Computed values

Calculations on hexagonal InPbSb (No. 186) (in the InSnSb lattice) with TM yield a density of states within about 0.2 eV of the Fermi level of 0.386 states/eV per atom. Calculations on trigonal LaYZn₂Ga₂ (No. 164) (in the SrYZn₂Ga₂ lattice) with optB88-vdW yield a density of states within about 0.2 eV of the Fermi level of 0.529 states/eV per atom.